DFT results

Within HSE, the complex formed by N on the O site and Mg on the Al site in sapphire (alumina) (charge +1, spin 1/2, about C1 symmetry, nucleus: Al with 6 O at 1.83 to 1.98 Å, 2.84 Å from the atom with the most spin) is found to have a quadrupole coupling eQVzz/h of ²⁷Al of 4.94 MHz, a field-gradient asymmetry η of 0.60, a net spin on the atom (in its Voronoi cell) of 0.009 electrons, a net s spin on the atom (in its PAW sphere) of 0.002 electrons, a net p spin on the atom (in its PAW sphere) of 0.004 electrons and a net d spin on the atom (in its PAW sphere) of 0.002 electrons.

Within transition-state theory on ωB97M-V//r2SCAN+rVV10, the reaction O-H* + O-SiI3* → (O)2SiI2* + HI (later ligand exchange; following O-H* + SiI4 → O-SiI3* + HI; the grafted Si is bonded to one O of the surface) on a-SiO2 surface, OH coverage 4.1 nm⁻² (1.45 nm² cell) (remark: r2SCAN+rVV10 missed its lab check on barriers; one patch of a glass that a learned potential made) is found to have a log10 of the rate constant of crossing the barrier in s⁻¹ (100 °C) of -5.9, a log10 of the rate constant of crossing the barrier in s⁻¹ (200 °C) of -2.2, a log10 of the rate constant of crossing the barrier in s⁻¹ (300 °C) of 0.2 and a log10 of the rate constant of crossing the barrier in s⁻¹ (400 °C) of 1.9.